Simulation summary

1. KCd4Sb3 (space group #123): LDA B_0 34 GPa
2. ScNb2Zn6 (space group #191): GGA-PBEsol lowest Γ-point phonon frequency excluding acoustic modes (imaginary reported as negative) 99.51 cm^-1
3. Zn2SnSe4 (space group #82), at 3 GPa: r²SCAN volume change -6.265 %
4. RbLiZnSe2 (space group #119): r²SCAN ε_∞ (isotropic average) 4.611, zero-frequency electronic refractive index (directional average) 2.147, n_e − n_o -0.176